Computed values

Zn4Te3S (space group Cm) by Stillinger-Weber (force field) → atomic volume 26.1 Å^3/atom
Re2B (space group I4/mcm) by LDA → atomic volume 11.2 Å^3/atom